Computed values

r2SCAN+rVV10 gives a (110) superlattice of perovskite SrTiO3 and CaTiO3 (1 and 1 cation planes in turn, stress-free, space group P42mc) (remark: not checked against measurements) a Δr_max(O) from the ideal site of 0.37 Å. DFT-PBEsol predicts that the band of the symmetric Mo-O stretch of O bonded to Mo and Zn (mixed with the skeletal bend at Zn bonded to four O; one mode per cell) at the reacting site after the step O-H* + MoO2Cl2 → O-MoO2Cl* + HCl on hydroxylated wurtzite ZnO(0001) slab carrying 5.6 bridging OH groups per square nanometer (cell area 1.1 nm²) (remark: the slab has an unscreened polarization field; the product may have lower forms) has a mean internuclear distance r of the bonds taking part in the stretch of 1.787 Å. optB88-vdW//rev-vdW-DF2 predicts that adsorbed CH2CHC on Si-terminated C54-TiSi2(111) (remark: the same calculation in rev-vdW-DF2 missed its lab check) has a formation energy w.r.t. CH4(g) + H2(g) of 3.32 eV. r2SCAN on r2SCAN+rVV10 geometries predicts that a surface N atom (bonded to 2 H and Al, and to B of the adsorbate; donating 3 H bonds to N; 0.2 Å above the adsorbate-free surface's top heavy atom) beside intact adsorbed BCl3 on NH2/NH3-terminated AlN(0001) (3:1, one adsorbate on each top Al atom) (surface concentration Γ = 1.00 nm⁻²) (remark: the slab has an unscreened polarization field) has an initial-state Bader charge of N (no core hole) of -1.75 e and a Bader charge on N in the core-hole state, including the charge of the hole of -1.50 e. DFT (r2SCAN) predicts that wurtzite GaN co-doped with Zn (16.7% of cation sites) and Si (16.7% of cation sites) ((0001)-oriented film at 0% biaxial strain, single Ga32Zn8Si8N48 special quasirandom structure, monodomain) (remark: the same calculation in r2SCAN+rVV10 missed its lab check) has a d33,f along the film normal of 1.72 pm/V. ωB97M-V//ωB97X-D3(BJ) predicts that gaseous Al(iPr) (name: isopropylaluminium) has a C 2p character of the orbital vacated on vertical ionization of 33 %, an Al 3s character of the orbital vacated on vertical ionization of 27 %, an Al 3p character of the orbital vacated on vertical ionization of 26 %, a H 1s character of the orbital vacated on vertical ionization of 6 %, a proportion of the orbital vacated on vertical ionisation lying outside the occupied shells of the free atoms of 5 % and an rms radius of the hole orbital for vertical ionization of 2.0 Å. DFT (r2SCAN) predicts that an O atom (bonded to 2 In and 1 Ga; 3.06 Å from the defect) at interstitial H (charge -1; as a hydroxyl; nearest metals Ga at 2.5 Å, In at 2.7 Å, Ga at 3.2 Å, In at 3.2 Å and Ga at 3.5 Å) in amorphous mixed oxide of indium, gallium and zinc in the atomic proportions 2:2:1 (remark: such values missed their lab check; a learned potential made the glass; it may ionize in a larger cell; metals trap two of the electrons, and in HSE06 such forms are almost never as stable as charge +1; includes a lasting rearrangement of the glass) has an oxygen-17 quadrupolar coupling C_Q of 5.08 MHz and an EFG asymmetry parameter η of 0.79. transition-state theory on optB88-vdW//r2SCAN+rVV10 gives the reaction Hf(NMe2)4 → HfC8H24N4(H)* (in which the surface's O-H bond parts, with what it took from the surface in brackets; Hf(NMe2)4 = tetrakis(dimethylamido)hafnium) at a full inhibitor layer of 1,2,4-triazole (bound by triazole + OH* → C2H2N3* + H2O; 4.2 per nm²), less one molecule per cell, on a-HfO2 with an OH site density of 6.7 sites/nm² (10 Pa gas pressure, 1.19 nm² cell) (remark: not checked against measurements; one patch of a glass that a learned potential made; other bonds change too; the product can fall back, so it assumes a further step that takes 1 s; with estimated vibrations) a base-10 logarithm of the per-site net rate in s⁻¹ at 150 °C, assuming no competing reactions of 3.7, a base-10 logarithm of the per-site net rate in s⁻¹ at 250 °C, assuming no competing reactions of -0.9 and a base-10 logarithm of the per-site net rate in s⁻¹ at 350 °C, assuming no competing reactions of -4.1. LDA on r2SCAN+rVV10 geometries predicts that a nitrogen vacancy located in the (10-10) 180° domain wall of wurtzite-structure GaN (inversion domain boundary of zigzag IDB* type, charge state +3, wall area per defect 99 Å²) (remark: not checked against measurements; one structure has almost no gap; uncorrected for its images' field, which can attract the wall) has a domain-wall binding energy of the defect (positive = bound) of 0.474 eV and an abs(E_domain 1 − E_domain 2) of the defect of 0.000 eV. harmonic transition-state theory on RPBE//rev-vdW-DF2 predicts that the reaction SiF4* → SiF3* + F* on Ir(211) (remark: the reactant is unbound in this method, so this means little) has a decadic logarithm of the forward rate coefficient in s⁻¹ at 200 °C of 1.8, a decadic logarithm of the forward rate coefficient in s⁻¹ at 300 °C of 3.6 and a decadic logarithm of the forward rate coefficient in s⁻¹ at 400 °C of 4.8. DFT (r2SCAN) predicts that the (21-32) twin boundary of AlB2-structured TiB2 has a radius of the largest sphere that contains no nucleus of 1.87 Å. DFT-PBEsol gives the point defect S_Al in L12 ScAl3 [Pm-3m, #221] (remark: not checked against measurements) a formation energy relative to the unstrained crystal at -1.5% hydrostatic volume strain of 9 meV, a formation energy relative to the unstrained crystal at +1.5% hydrostatic volume strain of -12 meV, a strain-induced change in formation energy for the most favourable defect orientation, (001) biaxial strain of -2% of -194 meV, a strain-induced change in formation energy for the most favourable defect orientation, (001) biaxial strain of +2% of -137 meV, a change in defect formation energy at -1% strain under uniaxial stress along [100], most favorable orientation of -35 meV and a change in defect formation energy at +1% strain under uniaxial stress along [100], most favorable orientation of -79 meV.